Q: What does r2SCAN give for a neutral In vacancy in AlInO3 (R32) (40-atom cell)?
A: The net spin moment of the cell is 3 μB and the largest spin moment on one atom is 0.464 μB.

Q: What does PBEsol give for a neutral missing Si atom (VSi) (next to 1 Nb and 3 Te) in ScSi₂NbTe₈ (Cm, monoclinic) (36-atom supercell) (remark: doubtful)?
A: The net spin moment of the cell is 0.115 μB and the largest spin moment on one atom is 0.060 μB.

Q: What does LDA give for Fe replacing Zn (FeZn) (next to 2 S and 2 Se) in Mg₃Zn₃S₂Se₄ (P4̄m2, tetragonal) (doped with 8.33% iron)?
A: The net spin moment of the cell is 4 μB and the largest spin moment on one atom is 3.093 μB.

Q: What does PBE give for Si replacing B (SiB) in GaBAs₂ (P4̄m2, tetragonal) (site fraction 1/8) (remark: doubtful)?
A: The net spin moment of the cell is 0.183 μB and the largest spin moment on one atom is 0.014 μB.

Task: estimate the HSE06 result for N replacing O (NO) (site 2 of 4) in BaSrRu₂O₆ (Amm2, orthorhombic) (site fraction 1/18) (remark: doubtful).
Answer: net spin moment of the cell 9 μB

Q: What does r2SCAN give for Ga replacing Zn (GaZn) in Ag₂ZnO₄ (I4₁/amd, tetragonal) (site fraction 1/4) (remark: doubtful)?
A: The net spin moment of the cell is 0.477 μB and the largest spin moment on one atom is 0.029 μB.

Task: estimate the r2SCAN result for a neutral Mg-on-Se antisite in kieserite-type MgH2SeO5 (C2/c) (36-atom cell).
Answer: net spin moment of the cell 4 μB and largest spin moment on one atom 0.754 μB

Q: What does PBEsol give for a neutral missing Si atom (VSi) (site 1 of 4) in SnSi₄C₅ (P3m1, trigonal) (30-atom supercell) (remark: doubtful: the moment doesn't fit the electron count, so bands are partly filled on this k-mesh)?
A: The net spin moment of the cell is 1.129 μB and the largest spin moment on one atom is 0.245 μB.

Task: estimate the PBE+D3(BJ) result for N replacing S (NS) (site 1 of 3) in TiPb₂S₆ (P3̄m1, trigonal) (doped with 4.17% nitrogen).
Answer: net spin moment of the cell 0.997 μB and largest spin moment on one atom 0.390 μB

Q: What does LDA give for a neutral missing Mo atom (VMo) (next to 6 S) in WMo₂S₄Se₂ (P3m1, trigonal) (36-atom supercell) (remark: doubtful: the moment doesn't fit the electron count, so bands are partly filled on this k-mesh)?
A: The net spin moment of the cell is 1.664 μB and the largest spin moment on one atom is 0.212 μB.

Task: estimate the mBJ result for a neutral missing Sb atom (VSb) in B3 AlSb (32-atom supercell) (remark: doubtful).
Answer: net spin moment of the cell 0.370 μB and largest spin moment on one atom 0.014 μB

Task: estimate the PBE result for a neutral missing P atom (VP) in chalcopyrite MgSnP₂ (32-atom supercell).
Answer: net spin moment of the cell 0.925 μB and largest spin moment on one atom 0.115 μB